First-principles data

Formula; Symmetry; Case; experimental value; Functional; Remark; Result
monoclinic Hf₅ZrCN₅; #8; uniaxial [001] strain of -1.6%; -; PBEsol; -; volume 12 Å³/atom
Cd3Co3B4O12; R3; -; -; PBE+U; -; "lattice constant a 8.514 Å; lattice constant c 12.89 Å"
hexagonal MnCo; #187; uniaxial [0001] strain of +3%; -; PBEsol; -; volume 10 Å³/atom
K2CuSb; Cmcm; +2% biaxial strain in the (001) plane, other dimensions held; -; TASK; -; mean electron effective mass 0.49 m_e
ScZn2SbO6; Fm-3m; -; -; MACE-MPA-0 (machine-learned potential); without LO-TO splitting; highest zone-center phonon frequency 877 cm-1
wurtzite SiGe; P63mc; -3.6% uniaxial strain along [0001], other dimensions held; -; LDA; -; lowest optical phonon at the zone centre (negative if imaginary) 57.63 cm⁻¹
cubic Cs₂MoCdF₆; #225; -; -; r2SCAN; doubtful; bulk modulus 43 GPa
monoclinic scandium orthotantalate; #14; biaxially strained by -3.6% in the (001) plane, cell otherwise fixed; -; optB88-vdW; doubtful; hole mass (harmonic mean over directions) 1.516 m_e
tetragonal Fe₂CoNi; #123; -; -; PBEsol; -; formation energy 0.0 eV/atom
trigonal magnesium silicon nitride; #156; -; MgSiN2 (Pna21): density 3.12 g/cm³ (X-ray density, X-ray powder diffraction); r2SCAN; -; "density 3.090 g/cm³; mean distance to the nearest neighbour 1.778 Å; lattice constant a 3.083 Å; lattice constant c 5.251 Å; mean distance from the Si site to its first shell of neighbours 1.633 Å"
LaTiAsO6; P312; -; -; SevenNet-l3i5 (machine-learned potential); -; bulk modulus 136 GPa
PbCdPF; P4/nmm; -; -; rVV10; -; "density 7.356 g/cm³; mean distance to the nearest neighbour 2.659 Å; lattice constant a 4.246 Å; lattice constant c 9.256 Å; mean distance from the Pb site to its 4 nearest neighbours 2.573 Å"
rhombohedral BiTe₃; #160; -; -; PET-OMat-S (machine-learned potential); -; volume 33 Å³/atom
hexagonal molybdenum monophosphide; -; -; -; PBE; -; lowest optical phonon at the zone centre (negative if imaginary) 393.7 cm⁻¹
orthorhombic TaVSiGe; #25; -; -; SevenNet-l3i5 (machine-learned potential); "doubtful: it relaxed to a cell whose proportions differ from the given one's by over 8%; without LO-TO splitting"; highest zone-center phonon frequency 412 cm-1
fluorite-type SnO2; Fm-3m; -; "SnO2 (P42/mnm): Young's modulus 236 GPa (298 K), Poisson's ratio 0.29 (298 K); SnO2 (rutile, P42/mnm): shear modulus 101.8 GPa"; PBEsol; -; "shear modulus (Hill average) 61.32 GPa; Young's modulus (Hill average) 166.6 GPa; elastic constant C11 479.9 GPa; elastic constant C12 54.60 GPa; elastic constant C44 17.23 GPa; Poisson's ratio (Hill average) 0.359"